Calculated properties

Formula; Space group; Case; Theory; Remark; Result
Sc₂Co₂Si; C2/c, #15; (010) face, 10.0 Å film; HSE12s; -; density of states within about 0.2 eV of the Fermi level 0.569 states/eV per atom
Sr₂HFCl₂; P4̄m2, #115; Se_{Cl}, 1 in 16; PBEsol; doubtful: two programs disagree under PBEsol; largest spin moment on one atom 0.518 μB
Li₂PbGeSe₄; I4̄2m, #121; neutral Ge_{Li}, 32-atom cell, from the pure elements; SevenNet-0 (machine-learned potential); -; defect formation energy 2.03 eV
Ra₂SrPo₃; P3̄m1, #164; (101̄0) face, 4.4 Å film; HSE06; -; electron affinity 3.97 eV